| Crystal | Space group | System | Theory | Remark | E_vac − E_VBM [eV] | experimental value |
|---|---|---|---|---|---|---|
| titania | - | film, in (001) orientation,, ~14 Å thick, outermost O replaced by S | HSE06 hybrid DFT | - | 7.9 | - |
| 1T-hafnium diselenide | - | freestanding sheet, N = 4 layers | DFT-LDA | - | 5.6 | - |
| CdI2-type magnesium bromide | - | freestanding sheet, thickness 1 layer | PBE+D3 | - | 7.2 | - |
| monoclinic ordered HfS₁.₅Se₀.₅ | Cm, monoclinic | freestanding sheet, N = 2 layers | r2SCAN+D3(BJ)+SOC | - | 6.3 | - |
| monoclinic BiSbTe₃ | Cm, monoclinic | freestanding sheet, N = 2 layers | DFT-LDA | doubtful | 4.4 | - |
| trigonal Al₃AsNP(112̄0) surface | P3m1, trigonal | 5.5-Å-thick slab | HSEsol | - | 5.7 | - |
| monoclinic In₃SSe₂ | Cm, monoclinic | freestanding sheet, N = 2 layers | HSE06@PBE | - | 6.2 | - |
| zinc-blende ZnSe(110) surface | F4̄3m, cubic | 15.9-Å-thick slab | HSE06@PBE | - | 6.3 | ionisation energy 6.82 eV ((110) face, photothreshold) |
| NaLiCl2 | R-3m | (11-20) surface, 9.4 Å film | r2SCAN meta-GGA | - | 6.7 | - |
| KTlCl2 | P-3m1 | (10-10) surface, 3.7 Å film | DFT (PBEsol) | - | 5.8 | - |
| monoclinic Al₄AsPSb₂(010) surface | Cm, monoclinic | 10.4-Å-thick slab | DFT (PBEsol) | - | 5.0 | - |
| chalcopyrite ZGP(110) surface | I4̄2d, tetragonal | 3.9-Å-thick slab | PBE+D3(BJ) | - | 5.7 | - |